Computed values

Calculations on the (11-20) face of trigonal magnesium hafnium nitride (MgHfN2) (P3m1) with r²SCAN yield a surface formation energy of 2.07 J/m².
With r²SCAN, we obtain for the (110) face of tetragonal bismuth palladium oxide (Bi2PdO4) (P4/ncc) a surface formation energy of 0.64 J/m².
With r²SCAN, we obtain for the (001) face of orthorhombic Ac3GeS2 (Immm) a surface formation energy of 0.76 J/m².
With r²SCAN, we obtain for the (0001) face of trigonal Ta3Sc5B4C6 (P3m1) a surface formation energy of 2.68 J/m².
Calculations on the (0001) surface of KTh2Te2Se (P-3m1) with r²SCAN yield a surface formation energy of 0.42 J/m².
Calculations on the (100) surface of Ac3SnS2 (Pmma) with r²SCAN yield a surface formation energy of 0.53 J/m².
Calculations on the (111) face of monoclinic calcium yttrium oxide (Ca9Y2O12) (C2/m) with r²SCAN yield a surface formation energy of 1.02 J/m².
With r²SCAN, we obtain for the (010) face of triclinic zinc gold hafnium oxide (Zn12AuHf11O36) (P1) (remark: may be polar) a surface formation energy of 1.46 J/m².
Calculations on the (001) surface of Zr6ON2 (Pnnm) with r²SCAN yield a surface formation energy of 1.94 J/m².
Calculations on the (101) face of triclinic Na3KSiO4 (P-1) with r²SCAN yield a surface formation energy of 0.50 J/m².
With r²SCAN, we obtain for the (011) face of orthorhombic rubidium gallium oxide (RbGa3O5) (P2_12_12_1) a surface formation energy of 0.82 J/m².
With r²SCAN, we obtain for the (101) face of tetragonal Cu2SeS (I-42d) a surface formation energy of 0.51 J/m².